Relaxed structures from a DFT study of Rh on Si's site at the perfect 60° dislocation in Si (Fd-3m)

They can include metastable forms and reference structures, such as a clean host or a free molecule. Learned potentials proposed many of the starting structures, and made any amorphous part.

The defect in the dipole's cell (RhSi575, charge +1), relaxed in r2SCAN:
576
Lattice="18.2425 -18.9558 -1.0481 21.6862 18.9558 0.6063 0 0 15.3992" pbc="T T T"
Si 23.836 -0.4 -0.178
Si 25.981 0.439 -0.187
Si 17.627 -2.757 -0.066
Si 19.819 -16.199 0.013
Si 22.103 -15.405 0.023
Si 20.054 -6.71 0.049
Si 22.266 -5.92 0.046
Si 15.473 -3.593 0.002
Si 22.107 -3.555 -0.038
Si 24.317 -2.74 -0.019
Si 15.542 -15.349 0.081
Si 15.672 -13.023 0.149
Si 22.271 -13.038 0.073
Si 24.543 -12.279 0.112
Si 17.869 -12.216 0.093
Si 17.905 -9.866 0.11
Si 24.586 -9.888 0.107
Si 20.113 -9.071 0.082
Si 13.498 -6.83 0.147
Si 26.821 -6.682 0.116
Si 15.642 -5.946 0.084
Si 29.026 -3.384 0.119
Si 11.296 -3.171 0.142
Si 13.542 -9.148 0.177
Si 26.838 -9.097 0.164
Si 29.062 -5.81 0.176
Si 11.345 -9.888 0.346
Si 31.41 -2.763 0.312
Si 10.889 -0.923 0.329
Si 32.209 -0.577 0.322
Si 9.129 -6.14 0.483
Si 38.772 -0.404 0.514
Rh 34.191 0.585 0.523
Si 6.915 -6.788 0.607
Si 9.142 -3.855 0.594
Si 4.988 -2.745 0.758
Si 35.105 2.711 0.821
Si 30.822 3.818 0.881
Si 33.04 6.762 0.885
Si 5.428 -0.409 0.97
Si 7.703 0.312 1.039
Si 1.127 0.416 0.974
Si 30.828 6.105 1.005
Si 29.112 0.894 1.12
Si 8.399 2.62 1.134
Si 28.604 9.862 1.142
Si 28.671 3.133 1.344
Si 10.843 3.29 1.341
Si 10.842 5.742 1.295
Si 26.449 6.817 1.34
Si 13.087 9.056 1.31
Si 26.402 9.135 1.311
Si 24.3 13.072 1.348
Si 17.68 5.913 1.432
Si 24.304 5.934 1.4
Si 13.095 6.632 1.358
Si 19.892 6.713 1.432
Si 19.835 9.079 1.399
Si 15.342 9.86 1.369
Si 22.048 9.882 1.376
Si 22.092 12.245 1.394
Si 15.385 12.253 1.362
Si 17.654 13.033 1.406
Si 24.454 15.425 1.421
Si 15.627 2.728 1.495
Si 22.322 2.748 1.546
Si 17.839 3.547 1.516
Si 24.478 3.58 1.479
Si 17.806 15.405 1.45
Si 20.096 16.204 1.471
Si 13.976 -0.452 1.672
Si 20.544 -0.41 1.726
Si 27.233 -0.298 1.748
Si 16.117 0.391 1.661
Si 22.724 0.404 1.735
Si 18.755 -3.561 1.877
Si 25.539 -3.502 1.941
Si 14.374 -2.802 1.921
Si 20.943 -2.758 1.865
Si 16.543 -16.222 1.974
Si 18.77 -15.391 1.955
Si 18.938 -13.03 2.009
Si 21.173 -12.235 2.001
Si 21.223 -9.866 2.008
Si 16.803 -9.085 2.04
Si 23.459 -9.081 2.023
Si 16.74 -6.733 2.013
Si 23.419 -6.701 1.984
Si 18.926 -5.921 1.966
Si 25.653 -5.889 2.019
Si 12.359 -3.903 2.048
Si 27.779 -2.626 1.994
Si 14.587 -12.239 2.079
Si 14.618 -9.907 2.105
Si 27.973 -9.927 2.109
Si 30.225 -6.628 2.127
Si 12.435 -6.185 2.123
Si 32.515 -5.878 2.233
Si 32.621 -3.491 2.244
Si 35.407 -0.271 2.245
Si 31.299 0.665 2.173
Si 10.242 -9.165 2.308
Si 34.953 -2.655 2.285
Si 10.23 -6.865 2.37
Si 37.717 0.409 2.436
Si 5.866 -5.964 2.553
Si 8.124 -2.948 2.551
Si 5.938 -3.637 2.654
Si 31.82 2.907 2.726
Si 34.007 3.659 2.663
Si 10.843 -0.89 2.776
Si 34.067 5.976 2.803
Si 2.178 -0.391 2.898
Si 4.468 0.406 2.938
Si 8.565 -0.665 2.961
Si 4.952 2.742 2.997
Si 29.73 6.816 2.974
Si 29.704 9.12 3.04
Si 7.298 3.464 3.061
Si 7.42 5.854 3.094
Si 27.562 6.038 3.244
Si 9.709 6.595 3.197
Si 11.962 9.897 3.217
Si 25.312 9.937 3.227
Si 12.151 2.627 3.322
Si 14.289 5.877 3.304
Si 16.524 6.692 3.343
Si 23.198 6.728 3.321
Si 16.482 9.072 3.304
Si 23.138 9.085 3.295
Si 18.719 9.868 3.323
Si 18.765 12.24 3.327
Si 25.344 12.264 3.261
Si 21.007 13.039 3.327
Si 25.577 2.788 3.422
Si 14.4 3.495 3.384
Si 21.188 3.559 3.45
Si 27.669 3.713 3.366
Si 21.011 5.919 3.365
Si 21.178 15.403 3.383
Si 23.424 16.226 3.371
Si 12.691 0.309 3.501
Si 19.001 2.749 3.463
Si 17.223 -0.418 3.629
Si 19.391 0.401 3.622
Si 23.94 -0.392 3.676
Si 26.116 0.477 3.671
Si 15.484 -3.595 3.849
Si 22.107 -3.553 3.812
Si 17.634 -2.762 3.791
Si 24.324 -2.742 3.835
Si 19.828 -16.194 3.868
Si 15.467 -15.427 3.9
Si 22.107 -15.395 3.876
Si 22.275 -13.028 3.924
Si 17.844 -12.247 3.94
Si 20.104 -9.082 3.931
Si 20.051 -6.716 3.896
Si 15.641 -5.95 3.941
Si 22.264 -5.922 3.895
Si 11.217 -2.991 3.855
Si 15.635 -13.073 3.983
Si 24.548 -12.267 3.96
Si 17.892 -9.886 3.959
Si 24.594 -9.874 3.956
Si 26.85 -9.078 4.013
Si 26.84 -6.653 3.966
Si 29.09 -5.767 4.024
Si 29.084 -3.317 3.97
Si 13.544 -9.174 4.061
Si 13.511 -6.864 4.054
Si 11.336 -9.895 4.213
Si 31.507 -2.639 4.164
Si 32.079 -0.304 4.177
Si 9.138 -6.095 4.321
Si 38.774 -0.408 4.346
Si 34.418 0.423 4.277
Si 6.924 -6.76 4.449
Si 9.134 -3.797 4.418
Si 5.013 -2.747 4.625
Si 34.919 2.747 4.572
Si 30.836 3.753 4.734
Si 1.112 0.424 4.812
Si 33.018 6.757 4.754
Si 5.528 -0.421 4.861
Si 30.813 6.056 4.86
Si 7.873 0.291 4.978
Si 8.432 2.626 4.996
Si 28.606 9.886 4.985
Si 10.849 5.747 5.15
Si 26.436 6.854 5.131
Si 26.398 9.166 5.13
Si 10.858 3.298 5.2
Si 24.305 5.94 5.243
Si 13.101 6.636 5.209
Si 13.09 9.06 5.161
Si 19.836 9.079 5.249
Si 15.346 9.863 5.219
Si 22.049 9.883 5.227
Si 22.093 12.247 5.245
Si 15.391 12.257 5.21
Si 17.653 13.057 5.238
Si 24.306 13.068 5.209
Si 15.616 2.728 5.343
Si 28.743 2.974 5.319
Si 24.466 3.584 5.331
Si 17.678 5.91 5.283
Si 19.891 6.711 5.285
Si 17.806 15.44 5.261
Si 24.468 15.424 5.283
Si 20.099 16.205 5.311
Si 22.313 2.752 5.388
Si 17.835 3.542 5.366
Si 13.843 -0.497 5.496
Si 16.013 0.379 5.497
Si 22.726 0.408 5.545
Si 20.558 -0.411 5.554
Si 18.758 -3.567 5.73
Si 20.944 -2.76 5.715
Si 27.254 -0.325 5.674
Si 16.503 -16.227 5.815
Si 18.747 -15.4 5.797
Si 23.417 -6.705 5.834
Si 18.931 -5.927 5.817
Si 12.285 -3.732 5.812
Si 25.542 -3.51 5.791
Si 14.375 -2.805 5.76
Si 27.791 -2.644 5.849
Si 18.927 -13.039 5.858
Si 14.595 -12.272 5.929
Si 21.167 -12.24 5.851
Si 21.219 -9.871 5.858
Si 16.802 -9.093 5.89
Si 23.457 -9.085 5.872
Si 16.746 -6.737 5.863
Si 12.385 -6.056 5.941
Si 25.652 -5.893 5.871
Si 14.63 -9.946 5.962
Si 27.976 -9.918 5.958
Si 30.229 -6.615 5.976
Si 32.517 -5.869 6.076
Si 32.636 -3.477 6.102
Si 10.24 -9.138 6.157
Si 10.219 -6.838 6.215
Si 34.979 -2.742 6.167
Si 35.458 -0.403 6.226
Si 31.38 0.644 6.196
Si 37.744 0.391 6.284
Si 5.883 -5.961 6.41
Si 8.185 -2.95 6.427
Si 29.102 0.872 6.4
Si 5.98 -3.63 6.519
Si 34.002 3.625 6.543
Si 31.818 2.924 6.629
Si 34.075 5.95 6.646
Si 2.153 -0.387 6.727
Si 4.426 0.418 6.747
Si 4.952 2.748 6.841
Si 29.72 6.835 6.811
Si 8.761 -0.724 6.92
Si 7.299 3.48 6.903
Si 7.421 5.866 6.94
Si 29.706 9.137 6.878
Si 9.71 6.605 7.045
Si 27.596 3.887 7.126
Si 27.511 6.168 7.061
Si 23.144 9.088 7.146
Si 11.965 9.906 7.066
Si 25.329 9.912 7.086
Si 25.36 12.25 7.117
Si 12.154 2.596 7.181
Si 14.398 3.486 7.237
Si 14.286 5.87 7.156
Si 21.02 5.918 7.215
Si 16.521 6.689 7.193
Si 23.207 6.731 7.172
Si 16.481 9.07 7.152
Si 18.714 9.875 7.166
Si 18.758 12.251 7.166
Si 21.002 13.039 7.174
Si 21.168 15.402 7.229
Si 23.408 16.23 7.212
Si 19.005 2.748 7.312
Si 25.577 2.788 7.258
Si 21.193 3.556 7.303
Si 17.223 -0.415 7.443
Si 12.752 0.283 7.425
Si 23.827 -0.403 7.514
Si 19.403 0.4 7.45
Si 25.969 0.436 7.503
Si 17.624 -2.758 7.634
Si 19.816 -16.199 7.714
Si 22.103 -15.403 7.724
Si 20.048 -6.721 7.748
Si 22.261 -5.926 7.745
Si 15.472 -3.594 7.703
Si 22.105 -3.56 7.661
Si 24.315 -2.742 7.679
Si 15.476 -15.434 7.767
Si 15.636 -13.082 7.843
Si 22.274 -13.034 7.774
Si 17.842 -12.251 7.791
Si 24.548 -12.272 7.812
Si 17.89 -9.89 7.809
Si 24.595 -9.877 7.807
Si 20.102 -9.086 7.782
Si 13.497 -6.83 7.848
Si 26.843 -6.651 7.817
Si 15.641 -5.947 7.785
Si 29.096 -3.309 7.829
Si 11.294 -3.169 7.843
Si 13.54 -9.149 7.879
Si 26.851 -9.077 7.864
Si 29.096 -5.763 7.878
Si 31.538 -2.641 8.033
Si 10.887 -0.922 8.031
Si 11.342 -9.884 8.053
Si 32.231 -0.332 8.122
Si 9.129 -6.14 8.189
Si 38.78 -0.418 8.217
Si 34.503 0.393 8.214
Si 6.915 -6.791 8.308
Si 9.142 -3.855 8.297
Si 34.944 2.728 8.442
Si 4.984 -2.745 8.459
Si 30.805 3.832 8.589
Si 33.03 6.766 8.593
Si 5.419 -0.409 8.673
Si 7.698 0.312 8.741
Si 1.131 0.414 8.676
Si 30.815 6.116 8.706
Si 29.052 0.905 8.844
Si 8.399 2.619 8.835
Si 28.605 9.857 8.843
Si 28.65 3.153 9.038
Si 10.843 3.29 9.041
Si 10.843 5.743 8.995
Si 26.448 6.817 9.038
Si 13.089 9.059 9.009
Si 26.401 9.135 9.01
Si 24.298 13.073 9.048
Si 17.682 5.913 9.13
Si 24.304 5.935 9.1
Si 13.097 6.633 9.057
Si 19.892 6.718 9.129
Si 19.834 9.086 9.094
Si 15.345 9.861 9.066
Si 22.047 9.886 9.074
Si 22.088 12.249 9.093
Si 15.388 12.256 9.059
Si 17.659 13.03 9.102
Si 17.82 15.401 9.147
Si 24.448 15.426 9.121
Si 15.628 2.727 9.194
Si 22.323 2.748 9.245
Si 17.84 3.547 9.215
Si 24.479 3.581 9.18
Si 20.107 16.194 9.171
Si 13.976 -0.453 9.372
Si 20.541 -0.412 9.423
Si 16.118 0.391 9.361
Si 22.72 0.403 9.431
Si 27.188 -0.301 9.45
Si 18.748 -15.401 9.649
Si 18.752 -3.566 9.575
Si 25.542 -3.502 9.636
Si 14.374 -2.802 9.621
Si 20.939 -2.761 9.563
Si 16.511 -16.239 9.677
Si 18.928 -13.04 9.707
Si 21.166 -12.239 9.698
Si 21.219 -9.871 9.707
Si 16.795 -9.098 9.738
Si 23.457 -9.083 9.721
Si 16.736 -6.743 9.711
Si 23.419 -6.702 9.682
Si 18.922 -5.927 9.664
Si 25.653 -5.887 9.717
Si 12.358 -3.902 9.748
Si 27.784 -2.616 9.69
Si 14.576 -12.266 9.775
Si 14.612 -9.928 9.801
Si 27.974 -9.926 9.807
Si 30.227 -6.627 9.827
Si 12.434 -6.185 9.824
Si 32.516 -5.889 9.932
Si 31.174 0.695 9.947
Si 10.244 -9.172 10.018
Si 32.633 -3.504 9.968
Si 34.977 -2.764 10.039
Si 10.231 -6.87 10.075
Si 35.483 -0.433 10.157
Si 37.75 0.379 10.163
Si 5.865 -5.966 10.253
Si 8.123 -2.947 10.252
Si 5.937 -3.639 10.353
Si 33.961 3.6 10.39
Si 10.842 -0.889 10.476
Si 31.756 2.918 10.459
Si 34.058 5.931 10.491
Si 2.162 -0.391 10.613
Si 4.458 0.406 10.643
Si 8.563 -0.665 10.661
Si 4.948 2.741 10.698
Si 29.731 6.813 10.686
Si 29.705 9.117 10.744
Si 7.296 3.464 10.761
Si 7.42 5.854 10.793
Si 27.559 6.045 10.947
Si 9.709 6.596 10.896
Si 11.962 9.897 10.915
Si 25.312 9.935 10.928
Si 12.152 2.626 11.021
Si 14.29 5.876 11.003
Si 16.525 6.69 11.041
Si 23.198 6.729 11.021
Si 16.484 9.07 11.001
Si 23.137 9.086 10.994
Si 18.719 9.868 11.022
Si 18.764 12.241 11.031
Si 25.342 12.263 10.961
Si 21.006 13.039 11.03
Si 25.576 2.79 11.126
Si 14.401 3.494 11.083
Si 21.189 3.56 11.149
Si 27.666 3.724 11.07
Si 21.011 5.921 11.063
Si 21.174 15.404 11.095
Si 23.42 16.225 11.075
Si 12.692 0.309 11.2
Si 19.002 2.749 11.162
Si 17.224 -0.419 11.328
Si 19.392 0.401 11.322
Si 23.926 -0.394 11.378
Si 26.096 0.477 11.379
Si 15.484 -3.598 11.548
Si 22.104 -3.555 11.508
Si 17.634 -2.763 11.49
Si 24.319 -2.744 11.528
Si 19.813 -16.197 11.567
Si 15.458 -15.441 11.611
Si 22.097 -15.397 11.572
Si 22.271 -13.031 11.622
Si 17.838 -12.254 11.64
Si 20.1 -9.086 11.629
Si 20.048 -6.72 11.594
Si 15.64 -5.954 11.639
Si 22.262 -5.924 11.592
Si 11.216 -2.99 11.555
Si 15.629 -13.085 11.683
Si 24.544 -12.27 11.658
Si 17.888 -9.892 11.657
Si 24.592 -9.878 11.654
Si 26.847 -9.082 11.712
Si 26.835 -6.658 11.664
Si 29.085 -5.774 11.723
Si 29.075 -3.324 11.668
Si 13.544 -9.182 11.757
Si 13.511 -6.871 11.751
Si 11.345 -9.926 11.913
Si 31.496 -2.658 11.872
Si 32.054 -0.325 11.881
Si 9.138 -6.094 12.021
Si 6.924 -6.761 12.149
Si 9.134 -3.797 12.118
Si 38.742 -0.411 12.11
Si 34.396 0.379 12.076
Si 5.012 -2.747 12.324
Si 34.919 2.709 12.288
Si 1.091 0.421 12.534
Si 30.841 3.749 12.488
Si 33.033 6.716 12.463
Si 5.527 -0.421 12.56
Si 30.817 6.052 12.575
Si 7.872 0.292 12.677
Si 8.432 2.626 12.694
Si 28.606 9.886 12.687
Si 10.848 5.745 12.848
Si 26.437 6.854 12.838
Si 26.398 9.165 12.832
Si 10.858 3.297 12.899
Si 24.305 5.942 12.944
Si 13.1 6.632 12.907
Si 13.089 9.054 12.859
Si 19.835 9.078 12.95
Si 15.346 9.852 12.916
Si 22.049 9.882 12.927
Si 15.39 12.241 12.911
Si 22.093 12.246 12.947
Si 24.305 13.067 12.91
Si 15.617 2.727 13.042
Si 28.736 2.979 13.026
Si 24.468 3.586 13.036
Si 17.678 5.91 12.982
Si 19.891 6.71 12.984
Si 17.656 13.028 12.961
Si 17.809 15.401 13.024
Si 24.468 15.423 12.985
Si 20.092 16.197 13.029
Si 22.315 2.753 13.089
Si 17.835 3.541 13.065
Si 13.844 -0.498 13.195
Si 16.014 0.379 13.196
Si 20.558 -0.411 13.257
Si 22.726 0.409 13.252
Si 18.758 -3.568 13.429
Si 20.945 -2.76 13.414
Si 27.236 -0.337 13.373
Si 16.496 -16.235 13.531
Si 18.739 -15.406 13.497
Si 21.164 -12.244 13.549
Si 23.412 -6.71 13.531
Si 18.931 -5.928 13.515
Si 12.286 -3.734 13.51
Si 25.527 -3.519 13.484
Si 14.376 -2.806 13.458
Si 27.768 -2.661 13.54
Si 18.925 -13.041 13.557
Si 14.59 -12.283 13.631
Si 21.216 -9.873 13.556
Si 16.8 -9.096 13.589
Si 23.454 -9.09 13.571
Si 16.745 -6.74 13.561
Si 12.387 -6.059 13.638
Si 25.645 -5.902 13.569
Si 14.626 -9.954 13.659
Si 27.971 -9.927 13.656
Si 30.219 -6.633 13.674
Si 10.245 -9.146 13.849
Si 32.509 -5.895 13.771
Si 32.614 -3.514 13.809
Si 10.222 -6.844 13.909
Si 34.943 -2.722 13.894
Si 31.345 0.581 13.905
Si 37.636 0.39 14.033
Si 5.883 -5.959 14.109
Si 8.185 -2.948 14.125
Si 35.289 -0.369 14.147
Si 29.079 0.872 14.074
Si 5.982 -3.629 14.217
Si 34.054 3.535 14.313
Si 2.156 -0.387 14.433
Si 4.428 0.417 14.447
Si 31.849 2.858 14.353
Si 34.083 5.886 14.358
Si 4.949 2.747 14.538
Si 29.724 6.837 14.519
Si 8.765 -0.722 14.617
Si 7.296 3.478 14.6
Si 7.417 5.863 14.638
Si 29.708 9.138 14.581
Si 9.707 6.599 14.743
Si 27.603 3.884 14.841
Si 27.516 6.166 14.767
Si 23.143 9.087 14.846
Si 11.96 9.894 14.763
Si 25.329 9.912 14.787
Si 25.361 12.25 14.817
Si 12.154 2.595 14.88
Si 14.397 3.484 14.937
Si 14.285 5.869 14.856
Si 21.019 5.918 14.915
Si 16.52 6.686 14.894
Si 23.206 6.731 14.872
Si 16.48 9.066 14.854
Si 18.716 9.863 14.873
Si 18.763 12.234 14.883
Si 21.002 13.035 14.878
Si 21.17 15.399 14.94
Si 23.41 16.229 14.914
Si 19.004 2.749 15.012
Si 25.583 2.789 14.962
Si 21.192 3.555 15.003
Si 17.223 -0.415 15.144
Si 12.753 0.283 15.124
Si 19.403 0.4 15.152
